Computed values

Formula & Case & Theory & Remark & Minimum Ga–O bond length [Å] & Longest Ga-O bond distance [Å] & Bond length between surface Ga and adsorbate N [Å] \\
\hline
a-InGaZnO4 (6.9 OH/nm²) & surface Ga atom (bonded to 4 O, and to N of the adsorbate; 0.8 Å below the adsorbate-free surface's top heavy atom) beside intact adsorbed Ti(NMe2)4, surface coverage 0.86 nm⁻² & r2SCAN+rVV10 & one small patch, and a learned potential made the glass; the surface is metastable, as it has a lower form & 1.86 & 1.98 & 1.99 \\